Calculated properties

LuH₂Br (space group R-3m), 2D sheet, 1L by BEEF-vdW → IP 5.35 eV
AgKF₆ (space group R-3m), (11-20)-oriented surface, d_slab = 11.5 Å by HSE06 hybrid DFT → IP 11.39 eV
TlCl (space group Fm-3m), (110) surface, 11.2 Å film by TM → IP 5.17 eV
ZnCaGe (space group P6₃/mmc), (11-20)-oriented surface, d_slab = 4.2 Å by r2SCAN meta-GGA → IP 3.28 eV
VNa₂KO₄ (space group I-42m), (100)-oriented surface, d_slab = 11.5 Å by vdW-DF-cx → IP 5.81 eV
TiCaF₆ (space group Fm-3m), (001)-oriented surface, d_slab = 4.1 Å by r2SCAN meta-GGA → IP 9.43 eV
Cs₂SiH₆ (space group P-3m1), (11-20)-oriented surface, d_slab = 11.5 Å by HSE06 hybrid DFT → IP 4.33 eV
SiS₂, (010) thin film, approximately 12 Å thick by WC → IP 6.62 eV
OsRbCsO₄ (space group I-4), (100)-oriented surface, d_slab = 6.6 Å by HSE06 hybrid DFT → IP 4.26 eV
Na₃H₂I, (100) thin film, ~9 Å thick, indexed on the ordered crystal's axes, outermost Na replaced by Ag by r2SCAN meta-GGA → IP 5.54 eV
MgBrAt (space group C2/m), 2D sheet, 2-layer by r2SCAN+D4+SOC → IP 5.40 eV
Mg₃BN₃ (space group P4/mmm), (110)-oriented surface, d_slab = 8.7 Å by HSE06 hybrid DFT → IP 4.38 eV